Compound & Case & Theory & Remark & Energy of the +2/+1 transition level relative to the valence-band edge of Si$_{0.75}$Ge$_{0.25}$ [eV] & Energy of the +1/0 transition level relative to the valence-band edge of Si$_{0.75}$Ge$_{0.25}$ [eV] \\
\hline
O_i near the SiO$_{2}$/Si$_{0.75}$Ge$_{0.25}$(001) interface, Si$_{0.75}$Ge$_{0.25}$ strained to Si & 1.7 Å into the Si0.75Ge0.25 from interface 1, bonded to 3 Si at charge +2, bonded to 2 Si at charge 0 & r2SCAN meta-GGA & one site in one model; one charge is only metastable; its rebonding leaves an atom further out short of a bond; the same calculation in HSE06 missed its lab check & -0.16 & -1.51 \\